Computed values

| crystal | space group | method | computed smallest direct gap [eV] |
|---|---|---|---|
| LiLaTe$_2$ | R$\bar{3}$m | B3PW91 | 3.066 |